Crystal & Theory & Valence offset (film less substrate) [eV] & Conduction offset (film less substrate) [eV] \\
\hline
P42/mnm ZnF2(100) on P2/c MgWO4(010), fit 2 & r²SCAN+rVV10 with HSE06 band edges & -1.98 & -0.638 \\